First-principles data

At the PET-OMat-S (machine-learned potential) level, LuCoMnO4 (R3m) (-1.5% biaxial strain in the (0001) plane) shows a strain energy Es of 4.521 meV atom⁻¹ and an avg. in-plane stress (+ = tension) of -3.953 GPa. At the PBEsol level, Mg2TlZn (F-43m) shows a near-Fermi-level density of states (DOS, window half-width ≈ 0.2 eV) of 0.440 states/eV per atom and a mean magnitude of the group velocity on the Fermi surface of 12.22 10⁵ m/s. At the PBE+D3(BJ) level, hexagonal MoWS₂Se₂ (P6̄m2, no. 187) ((0001) biaxial strain, ε = +3.6%) (remark: without LO-TO splitting) shows a highest phonon wavenumber at q = 0 (without LO–TO splitting) of 434 cm⁻¹. According to r²SCAN+rVV10, trigonal TiHf₂Se₆ (P3̄m1, no. 164) has a formation energy from the elements of -1.45 eV per atom.